Computed values

* AgPbI3 (Cmcm): AM05 wavenumber of the lowest-lying optical phonon at the Brillouin zone centre (negative if imaginary) -27.29 1/cm
* Ni$_{2}$RhW (#123): PET-OMat-S (machine-learned potential) wavenumber of the lowest-lying optical phonon at the Brillouin zone centre (negative if imaginary) 102.2 1/cm
* Al$_{2}$AgTe$_{4}$ (#111): GGA-PBEsol wavenumber of the lowest-lying optical phonon at the Brillouin zone centre (negative if imaginary) 47.05 1/cm
* CdGaCsCl$_{6}$ (#149): MACE-MPA-0 (machine-learned potential) wavenumber of the lowest-lying optical phonon at the Brillouin zone centre (negative if imaginary) 43.31 1/cm
* InLa$_{3}$Mg$_{2}$ (#65): MACE-MPA-0 (machine-learned potential) wavenumber of the lowest-lying optical phonon at the Brillouin zone centre (negative if imaginary) 28.95 1/cm
* CBrN (#107): PET-MAD-S 1.6+D3(BJ) (machine-learned potential) wavenumber of the lowest-lying optical phonon at the Brillouin zone centre (negative if imaginary) 120.7 1/cm
* Ir$_{8}$Fe (#139): GGA-PBEsol wavenumber of the lowest-lying optical phonon at the Brillouin zone centre (negative if imaginary) 119.2 1/cm
* Fe$_{2}$CrCSn (#123): GGA-PBEsol wavenumber of the lowest-lying optical phonon at the Brillouin zone centre (negative if imaginary) 100.2 1/cm